rev-vdW-DF2//r2SCAN+rVV10 run on amorphous MoO3 with 4.1 × 10¹⁴ OH/cm² (model of Mo native oxide), reaction Hf(NMe2)4 → Hf(NMe2)3* + NMe2* (Hf(NMe2)4 = tetrakis(dimethylamido)hafnium) at a full inhibitor layer of aniline (bound by aniline + OH* → C6H6N* + H2O; 2.7 per nm²), 1.46 nm² supercell (remark: not checked against measurements; a structure isn't fully relaxed; from a constrained structure, not a true saddle; its electronic state is in doubt; one patch of a glass that a learned potential made) finished: apparent activation energy relative to the separated reactants = -1.22 eV, surface reaction barrier starting from the adsorbed state = 0.28 eV, ETS(inhibited) − ETS(uninhibited), each at its best site = -0.15 eV
rev-vdW-DF2 run on Ag on Pd's site in free-standing monolayer PdSe2 (pentagonal) (remark: not checked against measurements) finished: formation energy when neutral (from fcc Ag and fcc Pd) = 1.15 eV
DD-PBE0 + transition-state theory with r2SCAN prefactors run on oxygen vacancy in low-density amorphous InGaZnO4 (5.24 g/cm³), 168-atom supercell, sample 3 (remark: a learned potential made the glass; not checked against measurements; corrected for the glass's own relaxation) finished: log10 of the defect diffusion coefficient in cm²/s for charge state +2 at 100 °C = -24.4, log10 of the defect diffusion coefficient in cm²/s for charge state +2 at 200 °C = -19.0, log10 of the defect diffusion coefficient in cm²/s for charge state +2 at 300 °C = -15.5, log10 of the defect diffusion coefficient in cm²/s for charge state +2 at 400 °C = -13.1
r2SCAN on r2SCAN+rVV10 geometries run on amorphous Si40O40N18C10H14 cell representing SiOCN with 11 at.% H, one Cl2 molecule (remark: not checked against measurements; the glass is a bond-switching model; for the intact gas, which may also react with the glass) finished: binding energy at the deepest site in the host (free gas as zero, negative if bound, median across 5 cells) = -0.29 eV
ωB97M-V//r2SCAN+rVV10 run on Si(100)-(2×1) surface with every surface dimer terminated by one Cl per atom, etch step (*Si)SiCl3 → *SiCl + SiCl2(g) (SiCl2 leaving; once the site has reacted with 2 HCl), 1.18 nm² surface cell (remark: not checked against measurements; includes the strain of a crowded layer) finished: energy change of the surface reaction up to the adsorbed products, without desorption = 0.84 eV
rev-vdW-DF2//r2SCAN+rVV10 run on bare Mo(110), dicarbonyl(methylcyclopentadienyl)(nitrosyl)molybdenum adsorbed on a full inhibitor layer of butanethiol (bound by BuSH → C4H9S* + ½ H2; 5.9 per nm²), 1.54 nm² cell (remark: not checked against measurements) finished: adsorption energy for molecular (undissociated) adsorption, negative if favorable = -0.39 eV
optB88-vdW//r2SCAN+rVV10 run on bare Ru(0001), reaction HfCl4 → HfCl3* + Cl* at a full inhibitor layer of isopropanol (bound by iPrOH → C3H7O* + ½ H2; 3.8 per nm²), 1.57 nm² cell (remark: not checked against measurements; the inhibitors move aside, over an unknown barrier; the top may be a constrained point on the way into the layer) finished: apparent activation energy relative to the separated reactants = -0.13 eV, ETS(inhibited) − ETS(uninhibited), each at its best site = 2.11 eV
LDA run on Al-doped ferroelectric HfO2 (Pca21, 6.25% cation substitution, 1.56% of O sites vacant for charge compensation) with dopants filling adjacent (001) cation planes one after another, zero stress, Hf30Al2O63 supercell, homogeneous switching with the polar and spacer layers exchanging roles (remark: not checked against measurements; another path to the same state is lower) finished: switching barrier Eb = 116.1 meV per formula unit
HSE06 (relaxed in HSE06) run on +2 charge state of the peroxide created when holes self-trap in amorphous 3:2:1 In-Ga-Zn oxide, on atoms within a few Å of an O site at the top of the valence band, originally bonded to Ga at 1.96 Å, Zn at 1.97 Å, Zn at 2.04 Å, In at 2.32 Å (remark: a learned potential made the glass; not checked against measurements, and a related check on crystals missed; one site in one model) finished: correlation energy U = -0.47 eV
HSE06 + Boltzmann transport with a constant mean free path run on CuZr2S4 (Fd-3m, No. 227), r²SCAN geometry (remark: the same calculation in r2SCAN missed its lab check) finished: ordinary RH at 295 K (low-field limit, negative if electron-like) = -8.24 ×10⁻¹⁰ m³/C
RPBE//rev-vdW-DF2 run on *Ti(NH3)Cl4 → *Ti(NH3)Cl3 + *Cl on the N/Ti-terminated TiN(100) facet (remark: this method puts whole depositions too far uphill) finished: surface reaction energy ΔE, each adsorbate in its own cell = 0.71 eV
rev-vdW-DF2 run on the reaction SiCl2SiCl3* → SiCl3* + SiCl2* on Co/Si-terminated CoSi(100) (remark: the saddle has no imaginary mode on a rigid slab; the barrier may be far too high, as the path may not begin at the reactant's lowest pose) finished: Si···Si distance in the TS, breaking bond = 2.76 Å, q_Bader(ads) at the TS = -0.27 e, zero-point energy contribution to the forward activation barrier = -0.02 eV